Simulation summary

BaNb10SiO19 (P63), (0001) surface, terminated by half a plane of Ba, with 3 O beneath, from the bulk band edges; DFT-r2SCAN; electron affinity 4.12 eV
SrLa2RhO6 (P21/c), (001) surface, O-terminated, with O and SrRh beneath, from the bulk band edges; DFT-r2SCAN; ionization energy 3.59 eV
BaCa(CO3)2 (P21/m), K replacing Ba, optimal growth conditions for forming the defect; r2SCAN with HSE06 band edges (remark: further charges may be stable); formation energy with Fermi level at valence band top (charge 0) 0.72 eV; formation energy with Fermi level at valence band top (charge -1) 2.19 eV
Ba3Sn2P4 (P21/c), O replacing P, at (0.07, 0.68, 0.2) on a 4e lattice site; r2SCAN+rVV10 with HSE06 band edges (remark: further charges may be stable); transition level above valence band (+1/-1) 0.85 eV; transition level below conduction band (+1/-1) 0.49 eV
m-HfO2, Lu replacing Hf complexed with Sr replacing Hf; DFT-r2SCAN (remark: the host may rearrange around Lu_Hf–Sr_Hf(+2); the host may rearrange around Lu_Hf–Sr_Hf(0)); transition level above valence band (+2/0) -0.40 eV
Ca3InN3 (Cmcm), (111) surface, Ca-terminated, with CaN beneath, from the bulk band edges; DFT-r2SCAN; ionization energy 2.77 eV
ZnSe (F-43m), diffusion of the Mg(Zn)-Va(Zn) complex, zinc-blende, doubly negative; DFT-HSE06; migration barrier (in all three dimensions) 1.31 eV; top of the highest hop in which the guest moves 0.71 eV
Mg2InPN4 (Pmn21), Sn on In's site; r2SCAN with HSE06 band edges (remark: further charges may be stable); unpaired electrons (charge +1) 0.00; unpaired electrons (charge 0) 1
Cs3MgH5 (I4/mcm), (101) surface, ending in half a plane of H over H and Cs, from the bulk band edges; DFT-HSE06; ionization energy 4.36 eV
InGeO3 (P-31m), interstitial H atom; r2SCAN with HSE06 band edges; transition level above valence band (+1/0) 2.69 eV; transition level below conduction band (+1/0) 0.05 eV
Pt2SnS6 (C2/m), Pt vacancy, in the growth that favours it most; r2SCAN+rVV10 with HSE06 band edges; formation energy with Fermi level at valence band top (charge +2) 1.76 eV; formation energy with Fermi level at valence band top (charge +1) 2.06 eV; formation energy with Fermi level at valence band top (charge 0) 2.91 eV; formation energy with Fermi level at valence band top (charge -1) 4.26 eV; formation energy with Fermi level at valence band top (charge -2) 5.68 eV; formation energy with Fermi level at valence band top (charge -3) 7.78 eV
Na4GeO4 (P-1), Yb replacing Na, on the 2i (0.26, 0.24, 0.01) site; r2SCAN with HSE06 band edges (remark: further charges may be stable); unpaired electrons (charge +2) 1; unpaired electrons (charge +1) 0.00
Cu2Ru3O8 (C2/m), (100) surface, Cu-terminated, with 3 O beneath; DFT-r2SCAN; work function 5.49 eV
kesterite Ag2ZnGeS4 (I-4), neutral vacant S site, S-rich limit; DFT-r2SCAN; unrelaxed formation energy 3.07 eV; change of net moment 0.0 μB
beta-Si3N4 (P63/m), Mg replacing Si complexed with Mg replacing Si; DFT-HSE06; net spin moment (charge -2) 0 μB; net spin moment (charge -3) 1 μB
orthorhombic YF3 (Pnma), interstitial Cu atom; DFT-HSE06 (remark: further charges may be stable); transition level above valence band (+3/+2) 1.15 eV; transition level below conduction band (+3/+2) 9.10 eV; transition level above valence band (+2/+1) 4.46 eV; transition level below conduction band (+2/+1) 5.79 eV; transition level above valence band (+1/-1) 7.74 eV; transition level below conduction band (+1/-1) 2.51 eV